Q: What does r2SCAN meta-GGA give for hexagonal perovskite Ba5Ta4O15?
A: The ε_∞ (r2SCAN) is 4.39.

Q: What does isotropic Eliashberg theory in r²SCAN give for ordered Sc1.5In0.5N in P6_3/mmc?
A: The superconducting critical temperature T_c (isotropic Migdal–Eliashberg, r2SCAN, with any spin–orbit coupling correction) is 0.0 K.

Q: What does r2SCAN meta-GGA give for Zr4GaN2 in Cmcm?
A: The shear modulus μ is 100 GPa and the elastic modulus is 253 GPa.

Q: What does r²SCAN+DMFT at 600 K with J = 0.3 eV and a fixed double counting, paramagnetic, with an assumed rate for phonons give for Fe5Ga2Si in I4/mmm (j: 0.3, double counting: fixed, bands: r2scan, kelvin: 600) (remark: with mostly assumed scattering)?
A: The DMFT-calculated dc resistivity in the PM phase at 600 K is 64 uOhm cm.

Task: estimate the an index that was given by hand result for Ti4GaSn in P-6m2 (gap: HSE06, wavelength: 193, period: 100, width: 30, height: 150) (remark: with an index that was given by hand).
Answer: wire-grid polarisation extinction ratio for 193 nm light 9.2 dB, wire-grid polarizer transmittance at 193 nm 24 %, optical constant n of the film at a wavelength of 193 nm 0.93 and imaginary refractive index k of the film at 193 nm 1.78

Task: estimate the time-dependent r²SCAN result for Cs2MnFe(CN)6 in Fm-3m.
Answer: main EELS peak energy (TDDFT) 20.3 eV

Task: estimate the r²SCAN+rVV10 result for CaB2C6 in Cccm.
Answer: ΔH_f -0.21 eV atom⁻¹

Q: What does r2SCAN meta-GGA give for CaGd4ON4 in I4/m?
A: The compression modulus is 147 GPa.